compound; system; functional; remark; slope of the defect formation energy versus biaxial strain in the (001) plane (tensile positive) for charge state 0 [meV/%]; strain derivative of the defect formation energy for uniaxial stress along [100] (tensile strain positive), charge state 0, minimum over defect orientations [meV/%]; strain derivative of the defect formation energy for uniaxial stress along [100] (tensile strain positive), charge state 0, maximum over defect orientations [meV/%]
α-quartz silicon(IV) oxide; N_O–Ga_Si pair, in its lowest form at each charge; r2SCAN; "the supercell may bias an open shell's anisotropy; not checked against measurements"; -65; -54; 4